First-principles data

PBE+D3(BJ) run on Ti2Sn2S5Te3 (Pm), Cl substituting for S (site 4 of 5), 10% Cl finished: mean density of states in a window of roughly ±0.4 eV centred on EF = 0.369 states/eV per atom
PBE run on Sr2MoCrO6 (P4/mmm, tetragonal) (remark: not the ground state) finished: mean density of states in a window of roughly ±0.4 eV centred on EF = 0.298 states/eV per atom, spin polarization near the Fermi level = 26.93 %, highest spin magnetic moment among all atomic sites = 2.138 μ_B
PBEsol run on RuCoNi (P3m1), Au substituting for Ru, 11.1% Au finished: mean density of states in a window of roughly ±0.4 eV centred on EF = 1.442 states/eV per atom, spin polarization near the Fermi level = -24.65 %, net spin magnetisation per cell = 20.05 μ_B, highest spin magnetic moment among all atomic sites = 1.649 μ_B
PBE run on GeSiCSn (Pm), B substituting for C (next to 3 Si and 1 Sn), 16.7% B finished: mean density of states in a window of roughly ±0.4 eV centred on EF = 0.094 states/eV per atom
PBE run on A15 V3Ga, Zn_Ga defect, 1 out of 8 (remark: doubtful) finished: mean density of states in a window of roughly ±0.4 eV centred on EF = 1.494 states/eV per atom, net spin magnetisation per cell = 0.002 μ_B
PBEsol run on fluorite-type Al2Cu (Fm-3m, cubic), Al_i (q = 0) defect, 24 atoms per supercell finished: mean density of states in a window of roughly ±0.4 eV centred on EF = 0.268 states/eV per atom
LDA run on 1T-PtSe2 (P-3m1, trigonal), As_Se defect, 1 out of 18 (remark: doubtful) finished: mean density of states in a window of roughly ±0.4 eV centred on EF = 0.260 states/eV per atom
LAK run on Sn3Si3C2Ge4 (Pmm2, orthorhombic) finished: mean density of states in a window of roughly ±0.4 eV centred on EF = 0.102 states/eV per atom
r2SCAN run on MgPtHgSi (P63mc) finished: mean density of states in a window of roughly ±0.4 eV centred on EF = 0.354 states/eV per atom
LDA run on InAg3O2 (R-3m, rhombohedral) finished: mean density of states in a window of roughly ±0.4 eV centred on EF = 0.112 states/eV per atom
PBE run on PdZnAl4 (I422, tetragonal), Ga_Zn defect, 1 out of 4 finished: mean density of states in a window of roughly ±0.4 eV centred on EF = 0.334 states/eV per atom
vdW-DF-C09 run on TiTaNi4 (F-43m, cubic), Ni_Ta (q = 0) defect, 24 atoms per supercell finished: mean density of states in a window of roughly ±0.4 eV centred on EF = 1.123 states/eV per atom, net spin magnetisation per cell = 0.018 μ_B, highest spin magnetic moment among all atomic sites = 0.003 μ_B
rSCAN run on TeS3 (Im-3m, cubic), P_Te defect, 1 out of 8 finished: mean density of states in a window of roughly ±0.4 eV centred on EF = 0.523 states/eV per atom
vdW-DF run on Ti3Pd5 (P4/mmm, tetragonal) finished: mean density of states in a window of roughly ±0.4 eV centred on EF = 0.819 states/eV per atom
PBE run on Hf2CN (P4/mmm, tetragonal), S_N defect, dopant: S, 12.5% finished: mean density of states in a window of roughly ±0.4 eV centred on EF = 0.229 states/eV per atom
PBE run on t-PtBi2 finished: mean density of states in a window of roughly ±0.4 eV centred on EF = 0.423 states/eV per atom
PBE run on AuLiZn2 (Fm-3m), neutral Au-on-Li antisite, 32-atom cell finished: mean density of states in a window of roughly ±0.4 eV centred on EF = 0.270 states/eV per atom
PBE+D3(BJ) run on NbWSe4 (P-3m1, trigonal), Cl_Se defect (site 4 of 4), 1 out of 24 (remark: doubtful) finished: mean density of states in a window of roughly ±0.4 eV centred on EF = 0.350 states/eV per atom
r2SCAN run on ScZn12 (C2/m, monoclinic) finished: mean density of states in a window of roughly ±0.4 eV centred on EF = 0.218 states/eV per atom
AM05 run on Li6CuAl (P-6m2, hexagonal) finished: mean density of states in a window of roughly ±0.4 eV centred on EF = 0.374 states/eV per atom
PBE run on Ga3Te4 (I4_1/amd, tetragonal), Al_Ga defect (6-fold site), 1 out of 12 finished: mean density of states in a window of roughly ±0.4 eV centred on EF = 0.315 states/eV per atom
r2SCAN run on Cu4Ag2GaSn (Amm2, orthorhombic) finished: mean density of states in a window of roughly ±0.4 eV centred on EF = 0.256 states/eV per atom, energy of mixing ΔE_mix (reference states: Cu6GaSn and Ag6GaSn, both in space group P-6m2) = 53.86 meV atom⁻¹
PBE run on Ti2Pt2AlAs (Pmn2_1, orthorhombic), Al_Ti (q = 0) defect (next to 2 Al, 3 As, 6 Pt and 4 Ti), 24 atoms per supercell (remark: doubtful: the average over energy may be far from the value at the Fermi level itself, and can even change the other way) finished: mean density of states in a window of roughly ±0.4 eV centred on EF = 0.569 states/eV per atom
LAK run on KCo2In9 (P6/mmm, hexagonal), Ni_Co defect, 1 out of 4 (remark: doubtful) finished: mean density of states in a window of roughly ±0.4 eV centred on EF = 0.292 states/eV per atom
PBE run on YSb (Immm, orthorhombic) finished: mean density of states in a window of roughly ±0.4 eV centred on EF = 0.166 states/eV per atom, direction-averaged Drude plasma frequency = 2.524 eV, directionally averaged resistivity–mean free path product = 55.96 10⁻¹⁶ Ω m²
LDA (VWN) run on Ru2CoNiAl4 (Cmmm, orthorhombic) finished: mean density of states in a window of roughly ±0.4 eV centred on EF = 0.511 states/eV per atom
vdW-DF-cx run on Ag11CuSn4 (Fmm2, orthorhombic) finished: mean density of states in a window of roughly ±0.4 eV centred on EF = 0.275 states/eV per atom
PBEsol run on α-Fe, Nb_Fe defect, 1 out of 32 finished: mean density of states in a window of roughly ±0.4 eV centred on EF = 0.879 states/eV per atom, spin polarization near the Fermi level = 28.06 %, net spin magnetisation per cell = 65.17 μ_B, highest spin magnetic moment among all atomic sites = 2.295 μ_B
r2SCAN run on Ta3Nb4VN8 (Cm, monoclinic), neutral vanadium antisite on the niobium site (site 4 of 4), 32 atoms per supercell finished: mean density of states in a window of roughly ±0.4 eV centred on EF = 0.101 states/eV per atom
PBE run on LiLaIn6 (P4/mmm, tetragonal) finished: mean density of states in a window of roughly ±0.4 eV centred on EF = 0.442 states/eV per atom
PBE run on VNiSi (F-43m, cubic) (remark: doubtful) finished: mean density of states in a window of roughly ±0.4 eV centred on EF = 0.985 states/eV per atom, spin polarization near the Fermi level = 69.92 %
LDA run on α-SnO, v_Sn (q = 0) defect, 32 atoms per supercell finished: mean density of states in a window of roughly ±0.4 eV centred on EF = 0.126 states/eV per atom